monoclinic Sn$_2$TeS$_2$ in C2/m
functional: optPBE-vdW
remark: doubtful: the cell and its end members may not have kept one structure
mixing enthalpy with respect to P$\bar{3}$m1 Sn$_2$Te$_3$ and P$\bar{3}$m1 Sn$_2$S$_3$: 7.274 meV atom⁻¹